Calculated properties

Within PET-OMat-S (machine-learned potential), AuIn₂ intermetallic (I4/mcm, No. 140) (remark: doubtful: it relaxed to a cell whose proportions differ from the given one's by over 8%) is found to have a K_0 of 53 GPa.

Ba₂SrS₃ (barium strontium sulfide) (Immm, No. 71) was studied in PET-MAD-S 1.6 (machine-learned potential), where its K_0 equals 47 GPa.

SrAl2S4 (Cccm) was studied in PBEsol, where its K_0 equals 40 GPa.

Within PET-OMAD-S (machine-learned potential), Y3RuIn3Ge2 (P-62m) is found to have a K_0 of 84 GPa.

MgRh2Bi4 (R-3m) was studied in PBEsol, where its K_0 equals 78 GPa.

Within PET-OMat-S (machine-learned potential), Ta₅Cu₄Ge₄ (tantalum copper germanide) (I4/m, No. 87) is found to have a K_0 of 176 GPa.

Ta₄Mo intermetallic (R3̄m, No. 166) was studied in PET-MAD-S 1.6 (machine-learned potential), where its K_0 equals 153 GPa.

ScHfAg₄ intermetallic (P4/mmm, No. 123) was studied in PBEsol, where its K_0 equals 121 GPa.

Within SevenNet-0 (machine-learned potential), Pt₂FeNi₂Si₂ (platinum iron nickel silicide) (C2/m, No. 12) is found to have a K_0 of 170 GPa.

Sr₈MgIn₂ intermetallic (Immm, No. 71) was studied in PBEsol, where its K_0 equals 18 GPa.

Cr₂Rh₃ intermetallic (I4/mmm, No. 139) was studied in PBEsol, where its K_0 equals 286 GPa.

Within PET-OMat-S (machine-learned potential), V₂NAs (P6₃/mmc, No. 194) is found to have a K_0 of 203 GPa.

Ba₄CoNi₃Ga₈ intermetallic (Cm, No. 8) was studied in PET-OMat-S (machine-learned potential), where its K_0 equals 45 GPa.

Within PBEsol, FeCoPt₂ intermetallic (Cm, No. 8) is found to have a K_0 of 241 GPa.

Within MACE-MPA-0 (machine-learned potential), HfZr₂N (hafnium zirconium nitride) (Immm, No. 71) is found to have a K_0 of 121 GPa.

Within PET-OMat-S (machine-learned potential), Cs₂TlMnCl₆ (cesium thallium manganese chloride) (Fm3̄m, No. 225) is found to have a K_0 of 18 GPa.